| Compound | Space group | System | Functional | Remark | Result | measured |
|---|---|---|---|---|---|---|
| BiSb₃S₂Te₄ | Cm | (010) surface plane, d_slab = 8.3 Å | PBE | - | surface energy γ 0.2 J m⁻² | - |
| In₆Se₃Te₂S | Cm | - | PBE+D3(BJ) | - | G_Hill 13.82 GPa; isotropic Young's modulus in the Voigt–Reuss–Hill (VRH) scheme 35.09 GPa; highest zone-center phonon frequency of the computed cell 273.0 cm-1; ΔH_mix relative to In₂SeS (R3m) and In₂SeTe (R3m) -3.649 meV atom⁻¹ | - |
| Au₂NaK | P4/mmm | (110) surface plane, d_slab = 10.7 Å | LDA | - | average DOS within approximately ±0.2 eV of the Fermi level 0.229 states/eV per atom | - |
| MoSeTe | Pmn2₁ | two-dimensional crystal, 1 ML | r²SCAN+rVV10 | - | average DOS within approximately ±0.2 eV of the Fermi level 0.175 states/eV per atom | - |
| sodium bismuth disulfide | R3̄m | - | PET-OMAD-S (machine-learned potential) | - | volume 23 Å³ per atom | - |
| BiSb₅Se₆Te₃ | - | two-dimensional crystal | HSE06 | - | E_vac − E_VBM 5.9 eV | - |
| stishovite (silicon(IV) oxide) | - | (001) surface plane, d_slab = 4.0 Å | PBEsol | - | surface energy γ 3.2 J m⁻² | SiO2 (phase not stated): mean surface energy 0.307 J/m² (silica) |
| CsCl-type rubidium bromide | - | (110) surface plane, d_slab = 17.3 Å | PBE+D3 | - | E_vac − E_VBM 5.3 eV | - |
| Al₂NiCo | P4/mmm | (110) surface plane, d_slab = 6.1 Å | WC | - | theoretical VBM–CBM gap 0.0 eV | - |
| Li4C2PN3 | Amm2 | - | PBE | doubtful: it includes the strain energy of another functional's geometry | formation energy from the elements -0.5 eV per atom | - |
| TiPtSi2 | Pmn21 | (100) surface, 6.0 Å film | r2SCAN | - | surface energy γ 1.2 J m⁻² | - |
| Sc4MgZnS8 | F-43m | neutral Zn interstitial, 28-atom cell, from the pure elements | PET-OMat-S+D3(BJ) (machine-learned potential) | - | defect formation enthalpy ΔHf 1.3 eV | - |
| PtAsBr | P3m1 | two-dimensional crystal, N = 2 layers | PBEsol | - | theoretical VBM–CBM gap 0.6 eV | - |
| TaTiC₂ | R3̄m | - | PBE | - | average DOS within approximately ±0.2 eV of the Fermi level 0.286 states/eV per atom | - |
| orthorhombic CuSrO₂ | - | - | PBEsol | - | average DOS within approximately ±0.4 eV of the Fermi level 0.172 states/eV per atom | - |
| WC-type ZrS | P-6m2 | (11-20) surface, 3.5 Å film | PBE | - | E_vac − EF 4.3 eV | - |